formula  symmetry  system  method  remark  result
ordered Sc$_{0.5}$Ga$_{0.25}$Al$_{0.25}$N  Pm  -  DFT-PBE  -  mass per unit volume 3.963 g cm⁻³; avg. NN distance r$_{NN}$ 1.974 angstrom; a-axis lattice constant 5.122 angstrom; b 3.344 angstrom; lattice parameter c 5.936 angstrom; conventional unit cell angle β 90.19 deg
Mo$_{3}$Se$_{2}$S$_{4}$  P1  2D sheet, 1 layer  PBE+D2  -  conduction band minimum below the vacuum level 3.94 eV
MnSiSb$_{2}$  P3m1  -  MACE-MPA-0 (machine-learned potential)  doubtful: it relaxed to a cell whose proportions differ from the given one's by over 8%  elastic tensor component C$_{44}$ 9.32 GPa; Voigt-Reuss-Hill Poisson ratio ν$_{VRH}$ 0.415; polycrystalline longitudinal elastic wave velocity v$_{l}$ 3.079 km/s; transverse sound velocity v$_{t}$ of the polycrystalline aggregate 1.171 km/s; Debye temperature from elastic constants 128.7 K
CuO  P42/mmc  (101) surface, 10.2 Å film  revPBE+D3(BJ)  doubtful: it includes the strain energy of another functional's geometry  surface formation energy 1.19 J m⁻²
ordered LiTa$_{0.5}$Nb$_{0.5}$O$_{3}$(11-20) surface  R-3  10.3 Å film  DFT (r2SCAN)  -  avg. NN distance r$_{NN}$ 1.885 angstrom; separation of the film's two opposite outermost atomic planes 9.749 angstrom; separation of the closest pair of atoms 1.763 angstrom
In3GaAlSb5  R3m  (11-20) surface, 6.8 Å film  DFT-PBE  doubtful: it includes the strain energy of another functional's geometry  surface formation energy 0.40 J m⁻²
ordered Mg$_{0.5}$Zn$_{0.5}$O  R-3m  gold atom occupying a zinc lattice site (AuZn), under -1.5% of biaxial strain in the (0001) plane ({111} on the underlying cubic axes), 6.25% Au  DFT-PBEsol  -  total spin moment per cell 1 Bohr magnetons; max. atomic spin moment m$_{s}$ 0.465 Bohr magnetons
CoNiCu  C2/m  -  DFT-PBE  -  electronic DOS in a window of about ±0.2 eV centered on the Fermi energy 0.928 states/eV per atom; spin polarization P close to the Fermi level -64.86 %; max. atomic spin moment m$_{s}$ 1.646 Bohr magnetons